Simulation summary

Task: estimate the DFT (r2SCAN) result for monoclinic PbBrF in #12.
Answer: density 6.47 g/cc, ΔE vs. competing phases 47 meV atom⁻¹ and cohesive energy 3.49 eV per atom

Task: estimate the DFT (r2SCAN) result for tetragonal CaSO₄ in #88.
Answer: density 3.31 g/cc, ΔE vs. competing phases 51 meV atom⁻¹ and cohesive energy 5.07 eV per atom
Experiment gives CaSO4 (Cmcm) a cohesive energy of 2887.8 kJ/mol, or 4.9883 eV per atom (298 K, standard enthalpy of atomisation). Experiment gives CaSO4 (anhydrite, Cmcm) a density of 2.9 g/cm³ (specific gravity).

Task: estimate the DFT-PBE result for orthorhombic copper nickel chloride CuNiCl₃ in #63.
Answer: density 2.86 g/cc, ΔE vs. competing phases 91 meV atom⁻¹ and cohesive energy 3.01 eV per atom

Q: What does r2SCAN+D3 give for Na3Bi3O8 in Pm?
A: The density is 7.02 g/cc and the ΔE vs. competing phases is 24 meV atom⁻¹.

Q: What does DFT (r2SCAN) give for hexagonal Ti₃B₅C in #189?
A: The density is 4.65 g/cc, the ΔE vs. competing phases is 105 meV atom⁻¹, the cohesive energy is 6.78 eV per atom and the N(E_F) is 0.25 per eV per atom.

Task: estimate the r2SCAN+D4 result for triclinic gold chloride AuCl₂ in #2.
Answer: density 5.84 g/cc and ΔE vs. competing phases -15 meV atom⁻¹
Experiment gives AuCl2 (phase not stated) a density of 5.1 g/cm³ (288 to 298 K).

Q: What does DFT (r2SCAN) give for cubic VFe₂Be intermetallic in #225?
A: The density is 6.98 g/cc, the ΔE vs. competing phases is 129 meV atom⁻¹, the cohesive energy is 4.49 eV per atom and the N(E_F) is 0.71 per eV per atom.

Task: estimate the DFT (r2SCAN) result for tetragonal praseodymium niobium nitride Pr₃Nb₂N₆ in #139.
Answer: density 7.01 g/cc, ΔE vs. competing phases -143 meV atom⁻¹ and N(E_F) 0.14 per eV per atom

Task: estimate the DFT (r2SCAN) result for rhombohedral Y₂Pt₃Al intermetallic in #166.
Answer: density 11.83 g/cc, cohesive energy 6.06 eV per atom and N(E_F) 0.489 per eV per atom

Q: What does r2SCAN+rVV10 give for PdI3Cl in Cc?
A: The density is 5.57 g/cc and the cohesive energy is 2.27 eV per atom.

Task: estimate the DFT (r2SCAN) result for NbVSi in P-62m.
Answer: density 6.40 g/cc, ΔE vs. competing phases 50 meV atom⁻¹, cohesive energy 5.92 eV per atom and N(E_F) 0.24 per eV per atom

Q: What does DFT (r2SCAN) give for monoclinic potassium cobalt fluoride K₃CoF₆ in #14?
A: The density is 3.10 g/cc, the ΔE vs. competing phases is -18 meV atom⁻¹ and the cohesive energy is 4.01 eV per atom.
Experiment gives K3CoF6 (phase not stated) a density of 3.11 g/cm³.

Q: What does DFT (r2SCAN) give for monoclinic Li₄GeO₃(O₂) in #12?
A: The density is 3.69 g/cc, the ΔE vs. competing phases is 74 meV atom⁻¹ and the cohesive energy is 4.30 eV per atom.

Task: estimate the DFT (r2SCAN) result for trigonal scandium tantalum beryllium carbide ScTa₃BeC₄ in #156.
Answer: density 11.06 g/cc, ΔE vs. competing phases 85 meV atom⁻¹, cohesive energy 7.55 eV per atom and N(E_F) 0.18 per eV per atom

Task: estimate the DFT-PBE result for cubic NbRh₂Zn intermetallic in #225.
Answer: density 10.10 g/cc, ΔE vs. competing phases -50 meV atom⁻¹, cohesive energy 5.36 eV per atom and N(E_F) 0.80 per eV per atom

Task: estimate the DFT (r2SCAN) result for K2SiH6 in P-3m1.
Answer: density 1.69 g/cc, ΔE vs. competing phases 18 meV atom⁻¹ and cohesive energy 2.50 eV per atom

Q: What does DFT (r2SCAN) give for zircon-type LuVO₄ in #141?
A: The density is 6.26 g/cc, the ΔE vs. competing phases is -206 meV atom⁻¹ and the cohesive energy is 6.61 eV per atom.
When it is measured, the density is 6.266 g/cm³ (zircon-type, single crystal, 296 K, X-ray density, single-crystal X-ray diffraction).

Task: estimate the DFT (r2SCAN) result for Ba3Mn4As2P4 in Pmm2.
Answer: density 4.99 g/cc, ΔE vs. competing phases 18 meV atom⁻¹ and cohesive energy 3.96 eV per atom

Q: What does DFT (r2SCAN) give for trigonal uranium palladium arsenide UPdAs in #164?
A: The density is 11.11 g/cc, the ΔE vs. competing phases is 12 meV atom⁻¹, the cohesive energy is 5.05 eV per atom and the N(E_F) is 0.51 per eV per atom.

Q: What does DFT (r2SCAN) give for cubic cesium titanium oxide Cs₂Ti₂O₅ in #215?
A: The density is 3.52 g/cc and the cohesive energy is 5.56 eV per atom.

Q: What does r2SCAN+rVV10 give for orthorhombic Bi₂Se₃?
A: The density is 7.65 g/cc, the ΔE vs. competing phases is 11 meV atom⁻¹ and the cohesive energy is 3.07 eV per atom.
In the lab, Bi2Se3 (R-3m) shows a cohesive energy of 2.62 eV per atom (heats of formation). In the lab, Bi2Se3 (tetradymite, R-3m) shows a density of 7.51 g/cm³.

Q: What does DFT (r2SCAN) give for half-Heusler TiNiSn?
A: The density is 7.27 g/cc, the ΔE vs. competing phases is -144 meV atom⁻¹ and the cohesive energy is 4.78 eV per atom.
In experiments on it, the density is 7.14 g/cm³ (AgAsMg type, powder, X-ray density).

Q: What does DFT (r2SCAN) give for tetragonal HfTaCo₄ intermetallic in #123 (no spin)?
A: The density is 12.48 g/cc, the cohesive energy is 5.36 eV per atom and the N(E_F) is 1.91 per eV per atom.

Task: estimate the DFT (r2SCAN) result for monoclinic lithium gold oxide LiAuO₂ in #12.
Answer: density 8.69 g/cc, ΔE vs. competing phases 86 meV atom⁻¹ and cohesive energy 3.61 eV per atom